transition-state theory on ωB97M-V//r²SCAN+rVV10 predicts that the reaction O-H* + HfCp(NMe2)3 → O-Hf(C5H5)(NMe2)2* + HNMe2 (HfCp(NMe2)3 = (cyclopentadienyl)tris(dimethylamido)hafnium) at a full inhibitor layer of 1,3-dimethylimidazol-2-ylidene (bound by IMe + H* → C5H9N2*; 0.7 per nm²) on amorphous SiO2 film surface with an areal OH density of 4.1/nm² (A = 1.45 nm², P = 10 Pa) (remark: not checked against measurements; an unconfirmed saddle; one patch of a glass that a learned potential made; the separated products may be too high; the slab has a lower form; with estimated vibrations) has a log₁₀ of the net reaction rate per surface site (s⁻¹) at 150 °C, side reactions ignored of 4.1, a log₁₀ of the net reaction rate per surface site (s⁻¹) at 250 °C, side reactions ignored of 4.1 and a log₁₀ of the net reaction rate per surface site (s⁻¹) at 350 °C, side reactions ignored of 4.0.